Compound; Symmetry; System; Functional; Result
filled skutterudite LaFe4P12(211) surface; -; terminated by P over Fe (out of Fe2P2), P, P and P; r2SCAN; work function 4.6 eV
Zn2GeSiAs4(001) surface; I-4, No. 82; terminated by a half layer of As over ZnSi, from the bulk band edges; r2SCAN; electron affinity 4.3 eV